DFT results

reaction Mo((CH3)3CN)2Cl2* + Al(CH3)3* → Mo((CH3)3CN)2Cl* + Al(CH3)3Cl* on Mo(110)
functional: RPBE//rev-vdW-DF2
remark: this method puts whole depositions too far uphill; a pose with a barely broken bond is lower
reaction energy at infinite separation of the adsorbed species: 0.58 eV

(101)-oriented α-cristobalite SiO$_{2}$ capped with 4.9 Cl atoms per nm² of surface, reaction Cl* + aniline → NHPh* + HCl, 1.63 nm² cell
functional: rev-vdW-DF2//r2SCAN+rVV10
remark: not checked against measurements
ΔE$_{r}$ for forming the adsorbed products from the non-interacting reactants: -0.18 eV
reaction energy to the fully separated products, referenced to the separated reactants: 0.10 eV
desorption energy of the gaseous by-product: 0.28 eV

splitting of an adsorbed C$_{2}$H$_{6}$ molecule into 2 CH$_{3}$ adspecies on Al/Sc-terminated Al$_{3}$Sc(111)
functional: rev-vdW-DF2
remark: not checked against measurements
reaction energy at infinite separation of the adsorbed species: 0.16 eV

a-Al$_{2}$O$_{3}$ (7.2 OH/nm²), reaction C5H9O2* + H2 → tBuCOOH + H* at a full inhibitor layer of pivalic acid (bound by tBuCOOH + OH* → C5H9O2* + H2O; 3.6 per nm²), 1.11 nm² cell
functional: rev-vdW-DF2//r2SCAN+rVV10
remark: r2SCAN+rVV10 missed its lab check on layers' densities and losses; one patch of a glass that a learned potential made; the slab has a lower form
ΔE$_{r}$ for forming the adsorbed products from the non-interacting reactants: 0.96 eV
reaction energy to the fully separated products, referenced to the separated reactants: 2.03 eV
desorption energy of the gaseous by-product: 1.07 eV

amorphous HfO2 with 6.7 OH per nm², reaction O-[C5H13O2Si]* + Hf(NMe2)4 → O-Hf(NMe2)3* + [C5H13O2Si]NMe2* (Hf(NMe2)4 = tetrakis(dimethylamido)hafnium) at a full inhibitor layer of trimethoxy(propyl)silane (bound by Si(nPr)(OMe)3 + H* → SiC5H13O2* + CH4O; 2.5 per nm²), less one molecule per cell,, 1.19 nm² cell
functional: rev-vdW-DF2//r2SCAN+rVV10
remark: not checked against measurements; one patch of a glass that a learned potential made; other bonds change too
ΔE$_{r}$ for forming the adsorbed products from the non-interacting reactants: -0.04 eV

the reaction SiBrI* → SiBr* + I* on Si-terminated hexagonal MoSi2(10-11)
functional: r2SCAN+rVV10//rev-vdW-DF2
remark: not checked against measurements; the surface itself rearranges
reaction energy at infinite separation of the adsorbed species: -0.69 eV

clean (111) facet of Ir, reaction SiMe3(NMe2) → C5H14NSi* + H* (by C-H scission; SiMe3(NMe2) = (dimethylamino)trimethylsilane), 1.02 nm² cell
functional: RPBE//r2SCAN+rVV10
remark: not checked against measurements
energy of the adsorbed products relative to the separated reactants, with surface annealing: 0.57 eV

N$_{2}$H$_{4}$* decomposition to 2 NH$_{2}$* on the acetylacetonate-covered Ru(0001) surface (2.5 ligands/nm²), 1.59 nm² cell, acac: acetylacetonate
functional: r2SCAN+rVV10//rev-vdW-DF2
remark: not checked against measurements
reaction energy at infinite separation of the adsorbed species: -1.41 eV

reaction CN* → C* + N* on Ni/Si-terminated NiSi(010) (axes b < a < c)
functional: RPBE//rev-vdW-DF2
remark: not checked against measurements
reaction energy at infinite separation of the adsorbed species: -0.29 eV

reaction AlH2* + CuCl* → AlH2Cl* + Cu* on Cu(111)
functional: RPBE//rev-vdW-DF2
remark: this method puts whole depositions too far uphill
reaction energy at infinite separation of the adsorbed species: -0.56 eV

the reaction Me-amd* → CH3CNCH3* + CH3N* on Ru/Si-terminated CsCl-type RuSi(110), Me-amd: N,N'-dimethylacetamidinate
functional: rev-vdW-DF2
remark: not checked against measurements
reaction energy at infinite separation of the adsorbed species: -0.03 eV

amorphous MoO3 with 4.1 OH per nm² (a model of molybdenum's native oxide), reaction [C6H6N]* + HfCl4 → Cl* + [C6H6N]HfCl3 at a full inhibitor layer of aniline (bound by aniline + OH* → C6H6N* + H2O; 2.7 per nm²), less one molecule per cell,, 1.46 nm² cell
functional: HSE06-D3(BJ)//r2SCAN+rVV10
remark: not checked against measurements; a structure isn't fully relaxed; one patch of a glass that a learned potential made
reaction energy to the fully separated products, referenced to the separated reactants: 1.12 eV

clean (110) facet of W, reaction HfCp(NMe2)3 → C11H22HfN3* + H* (by C-H scission; HfCp(NMe2)3 = (cyclopentadienyl)tris(dimethylamido)hafnium) at a full inhibitor layer of butanoic acid (bound by nPrCOOH → C4H7O* + O* + ½ H2; 4.0 per nm²), 1.48 nm² cell
functional: r2SCAN+rVV10
remark: not checked against measurements; a product has no bond to the surface, and might desorb
ΔE$_{r}$ for forming the adsorbed products from the non-interacting reactants: -0.42 eV

reaction Ti(CH3CH(CH3)O)2* → Ti(CH3CH(CH3)O)(CH3C(CH3)O)* + H* on Al-terminated Al3Ti(110)
functional: optB88-vdW//rev-vdW-DF2
remark: this method puts whole depositions too far uphill; the program warned about an electronic state
reaction energy at infinite separation of the adsorbed species: 0.65 eV

the reaction CH4* → CH3* + H* on Al/Ni-terminated NiAl(110) precovered with 8.5 CH3 per nm², 0.94 nm² cell
functional: r2SCAN+rVV10//rev-vdW-DF2
remark: not checked against measurements
reaction energy at infinite separation of the adsorbed species: 1.49 eV

the reaction Ti(N(CH3)2)3(Cp)* → Ti(N(CH3)2)3* + (Cp)* on Al-terminated γ-TiAl(110)
functional: optB88-vdW//rev-vdW-DF2
remark: this method puts whole depositions too far uphill
reaction energy at infinite separation of the adsorbed species: -0.92 eV

CH$_{3}$CH$_{2}$CH$_{2}$CH$_{3}$* dissociation to CH$_{3}$CH$_{2}$CH$_{2}$CH$_{2}$* + H* at the (211) surface of rhodium
functional: rev-vdW-DF2
remark: not checked against measurements
reaction energy at infinite separation of the adsorbed species: -0.22 eV

amorphous Si3N4 with 4.3 NH2 and 4.3 NH per nm², reaction [C5H7O2]* + Ru(C6H6)(chd) → [C5H7O2]Ru(C6H6)* + chd (Ru(C6H6)(chd) = (benzene)(1,3-cyclohexadiene)ruthenium) at a full inhibitor layer of acetylacetone (enol) (bound by Hacac + NH2* → C5H7O2* + NH3; 3.4 per nm²), 1.16 nm² cell
functional: optB88-vdW//r2SCAN+rVV10
remark: not checked against measurements; its edge-sharing tetrahedra may be unusually reactive; one patch of a glass that a learned potential made; the slab has a lower form
reaction energy to the fully separated products, referenced to the separated reactants: 2.51 eV

CH$_{3}$N(CH$_{3}$)CH$_{2}$CHN(CH$_{3}$)CH$_{3}$(ads) → CH$_{3}$N(CH$_{3}$)CH$_{2}$CH(ads) + N(CH$_{3}$)$_{2}$(ads) on CoSi$_{2}$(111) with Si termination
functional: rev-vdW-DF2
remark: not checked against measurements
reaction energy at infinite separation of the adsorbed species: -0.97 eV

otherwise Cl-covered Si(001)-(2×1) with SB steps (rebonded), reaction CH3* + H* → CH4(g) (recombinative desorption) at two neighbouring rebonded atoms at a step's foot (Si-CH3 and Ge-H), 4.73 nm² cell
functional: HSE06-D3(BJ)//r2SCAN+rVV10
remark: not checked against measurements
reaction energy with products at infinite separation: 1.90 eV
energy of reaction to the adsorbed products (desorption not included): 1.67 eV
desorption energy of the gaseous product: 0.23 eV

Si(100)-(2×1), with one H on each dimer atom, reaction Si-H* + MoO2Cl2 → Si-MoO2Cl* + HCl at a full inhibitor layer of butylphosphonic acid (bound by BuPO3H2 + H* → PC4H10O3* + H2; 5.1 per nm²), less one molecule per cell,, 1.18 nm² cell
functional: optB88-vdW//r2SCAN+rVV10
remark: not checked against measurements; the separated products may be too high
reaction energy to the fully separated products, referenced to the separated reactants: 1.20 eV